First-principles data

* Hf₄CN₃ (Pm-3m, cubic): r2SCAN meta-GGA elastic constant (C11) 590 GPa, elastic constant (C12) 117 GPa, elastic constant (C44) 161 GPa
* TbPdSn (Pnma, orthorhombic): r2SCAN meta-GGA elastic constant (C11) 148 GPa, elastic constant (C12) 53.5 GPa, elastic constant (C13) 62.3 GPa, elastic constant (C22) 165 GPa, elastic constant (C23) 106 GPa, elastic constant (C33) 164 GPa
* La₃Ga₂Al₄ (C2/m, monoclinic): r2SCAN meta-GGA elastic constant (C44) 56.7 GPa, elastic constant (C55) 45.1 GPa, elastic constant (C66) 55.6 GPa, elastic constant (C15) -16.0 GPa, elastic constant (C25) -1.6 GPa, elastic constant (C35) -13.7 GPa
* defect chalcopyrite mercury gallium telluride: r²SCAN+rVV10 elastic constant (C11) 49.4 GPa, elastic constant (C12) 21.6 GPa, elastic constant (C13) 28.4 GPa, elastic constant (C33) 50.3 GPa, elastic constant (C44) 27.1 GPa, elastic constant (C66) 23.5 GPa
* CoGaSn (C2/m, monoclinic): r2SCAN meta-GGA elastic constant (C46) 22.0 GPa
* Y2Sc2Ge2O (I4/mmm): r2SCAN meta-GGA elastic constant (C11) 203 GPa, elastic constant (C12) 64.2 GPa, elastic constant (C13) 48.4 GPa, elastic constant (C33) 160 GPa, elastic constant (C44) 53.4 GPa, elastic constant (C66) 86.7 GPa
* Pb₃TiO₅ (P2₁, monoclinic): r2SCAN meta-GGA elastic constant (C46) 0.9 GPa
* LaYGa₃ (Cmcm, orthorhombic): r2SCAN meta-GGA elastic constant (C44) 57.5 GPa, elastic constant (C55) 61.7 GPa, elastic constant (C66) 48.2 GPa
* Ag₂HgSnSeS₃ (Cm, monoclinic): r²SCAN+rVV10 elastic constant (C44) 18.4 GPa, elastic constant (C55) 15.6 GPa, elastic constant (C66) 6.0 GPa, elastic constant (C15) 1.5 GPa, elastic constant (C25) 2.5 GPa, elastic constant (C35) 2.2 GPa
* Y₂Pt₉Ga (P4/mmm, tetragonal): r2SCAN meta-GGA elastic constant (C11) 264 GPa, elastic constant (C12) 163 GPa, elastic constant (C13) 169 GPa, elastic constant (C33) 271 GPa, elastic constant (C44) 87.3 GPa, elastic constant (C66) 79.1 GPa
* YAu4In (Cmmm): r2SCAN meta-GGA elastic constant (C11) 173 GPa, elastic constant (C12) 94.8 GPa, elastic constant (C13) 56.1 GPa, elastic constant (C22) 164 GPa, elastic constant (C23) 100 GPa, elastic constant (C33) 171 GPa
* TiTaGe2Sb2 (P4mm): r2SCAN meta-GGA elastic constant (C11) 216 GPa, elastic constant (C12) 79.5 GPa, elastic constant (C13) 63.6 GPa, elastic constant (C33) 250 GPa, elastic constant (C44) 84.3 GPa, elastic constant (C66) 115 GPa